{"compound": "α-quartz SiO2(0001) surface with 9.7 geminal OH groups per nm²", "system": "etch step (*O)SiF3 + H(g) → *O• + SiHF3(g) (H• breaking the last Si-O back bond, from the Si side; once the site has reacted with 1 HF), 1.44 nm² cell", "method": "r2SCAN+rVV10", "highest occupied level of the slab relative to the vacuum level before reaction [eV]": -8.18, "E_LUMO (slab, before reaction, vs. vacuum) [eV]": -1.92, "outward dipole moment of the cell at the TS relative to the unreacted surface [e Å]": -0.11}